Computed values

When Zr2Pt4S6AsSe5 (P3m1) (middle dopant–dopant configuration) is calculated with r²SCAN+D3(BJ) (remark: doubtful: the result may have an error that comes from the set-up or the analysis), the pair interaction energy (negative = attractive) is -0.087 eV. We ran r2SCAN meta-GGA on Ag5SnP2Se8 (P1) (distant dopant pair) (remark: doubtful: the reference from which the result counts may be unsound) and found that its pair interaction energy (negative = attractive) is -0.572 eV. We ran HSE06 hybrid DFT on Hf6Zn5CoN2 (Ima2) (middle pair) (remark: doubtful: it includes the strain energy of another functional's geometry) and found that its pair interaction energy (negative = attractive) is -0.131 eV. We ran HSEsol on Mg4Pd9AuP4 (Cm) (close dopant pair) (remark: doubtful: it includes the strain energy of another functional's geometry) and found that its pair interaction energy (negative = attractive) is 0.785 eV. We ran HSE06 hybrid DFT on Ta9VMo6 (Cm) (close dopant pair) (remark: doubtful: it includes the strain energy of another functional's geometry) and found that its pair interaction energy (negative = attractive) is -0.066 eV. When WV2O5N (Cm) (middle dopant–dopant configuration) is calculated with HSEsol (remark: doubtful: it includes the strain energy of another functional's geometry), the pair interaction energy (negative = attractive) is -0.459 eV. We ran HSE06 hybrid DFT on Ti5NbNi6Ag3 (Cm) (close dopant pair) (remark: doubtful: it includes the strain energy of another functional's geometry) and found that its pair interaction energy (negative = attractive) is 0.039 eV. When La4Ni3CO7 (C2) (middle dopant–dopant configuration) is calculated with DFT-LDA (remark: doubtful: it includes the strain energy of another functional's geometry), the pair interaction energy (negative = attractive) is -0.315 eV.